Calculated properties

r²SCAN+rVV10 shifted to the HSE06 gap predicts that C10H8Cl2N2S2Si (space group P-1, #2) has a refractive index at 589 nm (at 37° from c) of 1.90, a refractive index at 589 nm (at 34° from a) of 1.92 and a refractive index at 589 nm (at 38° from b) of 2.06.